Calculated properties

According to Meep, on r²SCAN+U with the gap of HSE06, Na4CuO3 (space group Cc) has a wire-grid extinction ratio at 193 nm of 13.1 dB and a wire-grid transmittance at 193 nm of 43 %.
According to Meep, on r²SCAN+rVV10, La4Bi2O (space group I4/mmm) has a wire-grid extinction ratio at 193 nm of 11.5 dB and a wire-grid transmittance at 193 nm of 25 %.